formula	system	functional	remark	initial-state O 1s binding-energy shift (relative to its element's mean in the defect-free film) [eV]	initial-state O 1s binding-energy shift (relative to the same atom without the defect) [eV]
Ga-Zn-O in the amorphous phase (Ga:Zn at. ratio 1:1)	O atom (bonded to 1 Ga and 2 Zn; 3.64 Å from the defect) at an O vacancy (charge +2; the missing O was bonded to 3 Ga; nearest metals Ga at 1.8 Å, Ga at 2.2 Å, Ga at 2.5 Å, Zn at 2.9 Å and Zn at 3.8 Å)	r²SCAN	not checked against measurements; a learned potential made the glass; includes a lasting rearrangement of the glass; without the cell's charged background, about 0.2 eV higher per unit of positive charge; with the core hole its sign may differ	-0.49	0.00
Ga-Zn-O in the amorphous phase (Ga:Zn at. ratio 2:1)	O atom (bonded to 2 Ga and 2 Zn; 3.29 Å from the defect) at an O vacancy holding two H (charge +2; as one H on metal and a hydroxyl; the missing O was bonded to 2 Ga and 2 Zn; nearest metals Ga at 1.7 Å, Ga at 2.3 Å, Zn at 2.4 Å, Zn at 2.5 Å and Ga at 3.5 Å)	r²SCAN	not checked against measurements; a learned potential made the glass; without the cell's charged background, about 0.2 eV higher per unit of positive charge; with the core hole its sign may differ	0.28	0.23
In-Zn-O in the amorphous phase (In:Zn at. ratio 1:1)	O atom (bonded to 2 In and 2 Zn; 3.86 Å from the defect) at interstitial H (charge +1; as a hydroxyl; nearest metals In at 2.6 Å, In at 2.7 Å, In at 2.7 Å, In at 2.8 Å and In at 2.9 Å)	r²SCAN	not checked against measurements; a learned potential made the glass; without the cell's charged background, about 0.2 eV higher per unit of positive charge; with the core hole its sign may differ	0.30	0.17
amorphous In-Ga-Zn oxide (In:Ga:Zn = 5:1:6)	O atom (bonded to 4 Zn; 2.83 Å from the defect) at interstitial H (charge -1; as a hydroxyl; nearest metals Zn at 2.3 Å, Zn at 2.4 Å, Zn at 2.5 Å, In at 2.5 Å and Zn at 2.8 Å)	r²SCAN	not checked against measurements; a learned potential made the glass; it may ionize in a larger cell; metals trap two of the electrons, and in HSE06 such forms are almost never as stable as charge +1; without the cell's charged background, about 0.2 eV higher per unit of positive charge; with the core hole its sign may differ	0.11	-0.28
amorphous In-Ga-Zn-O (In:Ga:Zn = 2:1:2)	O atom (of a hydroxyl; neighbours Zn at 2.00 Å (which has 4 O), Zn at 2.05 Å (4 O), Zn at 2.06 Å (4 O); H at 0.980 Å; 0.98 Å from the defect) at interstitial H (charge -1; as a hydroxyl; nearest metals Zn at 2.3 Å, Zn at 2.4 Å, In at 2.4 Å, Zn at 2.5 Å and Ga at 3.3 Å)	r²SCAN	not checked against measurements; a learned potential made the glass; it may ionize in a larger cell; metals trap two of the electrons, and in HSE06 such forms are almost never as stable as charge +1; without the cell's charged background, about 0.2 eV higher per unit of positive charge; with the core hole its sign may differ	1.06	0.64
amorphous In-Ga-Zn-O (In:Ga:Zn = 1:3:2)	O atom (bonded to 1 In, 1 Ga and 2 Zn; 3.50 Å from the defect) at an O vacancy holding one H (charge +1; as H on metal; the missing O was bonded to 2 In, 1 Ga and 1 Zn; nearest metals In at 2.0 Å, Zn at 2.1 Å, In at 2.4 Å, Ga at 3.0 Å and Ga at 3.3 Å)	r²SCAN	not checked against measurements; a learned potential made the glass; without the cell's charged background, about 0.2 eV higher per unit of positive charge; with the core hole its sign may differ	0.21	0.06
In-Ga-O in the amorphous phase (In:Ga at. ratio 1:2)	O atom (bonded to 3 Ga; 2.89 Å from the defect) at an O vacancy (charge 0; the missing O was bonded to 3 Ga; nearest metals Ga at 1.5 Å, In at 2.2 Å, Ga at 2.8 Å, Ga at 2.9 Å and Ga at 3.4 Å)	r²SCAN	not checked against measurements; a learned potential made the glass; with the core hole its sign may differ	-0.04	-0.11
amorphous In-Ga-Zn oxide (In:Ga:Zn = 1:2:1)	O atom (bonded to 1 In, 1 Ga and 1 Zn; 3.26 Å from the defect) at interstitial H (charge -1; as H on metal; nearest metals Zn at 1.6 Å, Zn at 1.8 Å, Zn at 2.9 Å, In at 3.3 Å and Ga at 3.5 Å)	r²SCAN	not checked against measurements; a learned potential made the glass; usually not the lowest form at this charge; includes a lasting rearrangement of the glass; without the cell's charged background, about 0.2 eV higher per unit of positive charge; with the core hole its sign may differ	-0.18	0.06
amorphous In-Ga-Zn-O (In:Ga:Zn = 3:2:1)	O atom (bonded to 1 In and 3 Ga; to 3 Ga without the defect; 2.56 Å from the defect) at interstitial H (charge -1; as a hydroxyl; nearest metals Ga at 2.5 Å, Ga at 2.6 Å, Ga at 2.6 Å, In at 2.8 Å and In at 2.8 Å)	r²SCAN	not checked against measurements; a learned potential made the glass; it may ionize in a larger cell; metals trap two of the electrons, and in HSE06 such forms are almost never as stable as charge +1; includes a lasting rearrangement of the glass; without the cell's charged background, about 0.2 eV higher per unit of positive charge; with the core hole its sign may differ	0.44	0.17
amorphous In-Ga oxide (In:Ga = 2:1)	O atom (bonded to 2 In and 2 Ga; 2.64 Å from the defect) at an O vacancy (charge +2; the missing O was bonded to 2 In and 2 Ga; nearest metals In at 2.1 Å, Ga at 2.2 Å, In at 2.2 Å, Ga at 2.5 Å and Ga at 3.7 Å)	r²SCAN	not checked against measurements; a learned potential made the glass; without the cell's charged background, about 0.2 eV higher per unit of positive charge; with the core hole its sign may differ	0.36	0.43
In-Zn-O in the amorphous phase (In:Zn at. ratio 2:1)	O atom (bonded to 2 In and 2 Zn; 3.63 Å from the defect) at an O vacancy holding two H (charge +2; as one H on metal and a hydroxyl; the missing O was bonded to 4 In; nearest metals In at 1.9 Å, In at 2.4 Å, In at 2.5 Å, In at 2.9 Å and Zn at 3.5 Å)	r²SCAN	not checked against measurements; a learned potential made the glass; without the cell's charged background, about 0.2 eV higher per unit of positive charge; with the core hole its sign may differ	0.22	0.11
amorphous Ga2O3	O atom (bonded to 3 Ga; 3.35 Å from the defect) at an O vacancy holding one H (charge +1; as H on metal; the missing O was bonded to 3 Ga; nearest metals Ga at 1.9 Å, Ga at 2.0 Å, Ga at 2.4 Å, Ga at 2.8 Å and Ga at 3.6 Å)	r²SCAN	not checked against measurements; a learned potential made the glass; without the cell's charged background, about 0.2 eV higher per unit of positive charge; with the core hole its sign may differ	0.58	0.18